Calculated properties

Ti2MnIr2PdMg2 [P-4m2] by GGA-PBEsol => density of states within about 0.2 eV of the Fermi energy 0.616 states/eV per atom, spin polarisation of the electronic states near the Fermi level -57.89 %, largest on-site spin moment 1.502 μB
AuCu3InPd [P3m1] by r²SCAN => density of states within about 0.2 eV of the Fermi energy 0.322 states/eV per atom